DFT results

Mo at the Σ9 (114)[1-10] symmetric tilt grain boundary in bcc W, one solute atom per 0.85 nm² by r²SCAN (remark: this method missed its lab check) => lowest segregation energy, referenced to a substitutional site in bulk W (negative values favour segregation) -0.20 eV
F at the coincidence interface of W(110) with N-terminated TiN(111), substituting on the most compressed W site, one solute atom per 0.99 nm², matched at 14:13 surface cells, rotated by 0.8°, TiN strained by 0.8% and -2.2% by r²SCAN (remark: not checked against measurements; an idealized interface, with no sites tried inside the TiN; the solute relaxes over 1 Å off that site) => segregation energy relative to a substitutional site in bulk W (negative = favorable segregation) -2.62 eV